r2SCAN gives cubic LaNiSb [F-43m] (300 K) a frequency at 50% cumulative lattice thermal conductivity for 100 nm grains of 74 cm^-1 and a frequency at 90% cumulative lattice thermal conductivity for 100 nm grains of 148 cm^-1.
r²SCAN+U gives monoclinic MnGa2MoO6 [C2/c] an average phonon frequency of the Mn atoms of 189 cm^-1, an average phonon frequency of the Ga atoms of 249 cm^-1, an average phonon frequency of the Mo atoms of 242 cm^-1 and an average phonon frequency of the O atoms of 453 cm^-1.
r2SCAN predicts that orthorhombic CaTeO4 [Pbcn] has an rms vibrational amplitude of O in the a direction at 298 K of 0.094 angstrom, a √⟨u_b²⟩ of O at 298 K of 0.087 angstrom and an O c-axis RMS displacement at 298 K of 0.090 angstrom.
r²SCAN + spin-orbit coupling gives Ag2PdCl4 [Cmce] (remark: The undoped crystal's own electrons and holes change the coefficient by 10 μV/K or more up to 10¹⁸ per cm³ at 900 K, and the second set's often at heavier doping and lower temperature too. Those values hang on the gap, and on giving electrons and holes the same relaxation time. r2SCAN usually makes a gap too narrow. HSE06 gives these bands a gap of 2.32 eV) an intrinsic electrical conductivity in the a direction divided by the relaxation time at 600 K of 0.00027 ×10¹⁸ per Ω m s, an intrinsic electrical conductivity in the a direction divided by the relaxation time at 900 K of 0.017 ×10¹⁸ per Ω m s, a σ_bb/τ at zero doping and T = 600 K of 0.00018 ×10¹⁸ per Ω m s, a σ_bb/τ at zero doping and T = 900 K of 0.012 ×10¹⁸ per Ω m s, an undoped electrical conductivity over relaxation time along the c axis at 600 K of 0.00021 ×10¹⁸ per Ω m s and an undoped electrical conductivity over relaxation time along the c axis at 900 K of 0.015 ×10¹⁸ per Ω m s.
r2SCAN predicts that Fe2HfGe [Fm-3m] has an average phonon wavenumber of 208 cm^-1, an equivalent Debye temperature for the first phonon frequency moment of 398 K, a widest phononic band gap of 0 cm^-1, a vibrational energy at 0 K of 38.6 meV atom⁻¹ and a heat capacity per unit mass at constant volume and 298 K of 0.252 J/g·K.
r2SCAN gives rhombohedral Sc6IrO12 [R-3] an axial strain ε_a (%) at a volume strain of 1% of 0.34 and a percentage lattice strain Δc/c at 1% volume dilatation of 0.31.
r²SCAN + spin-orbit coupling predicts that wurtzite GaP [P63mc] has a Seebeck coefficient at zero doping and 900 K with 1/τ(E) ∝ DOS(E) of 279 μV K⁻¹.
r2SCAN gives tetragonal La2Mn2O3Se2 [I4/mmm] (300 K) a median group velocity of heat-carrying phonons along the direction of highest thermal conductivity of 2.2 km s⁻¹ and a κ-weighted median phonon lifetime for transport along the most conductive direction of 2.0 ps.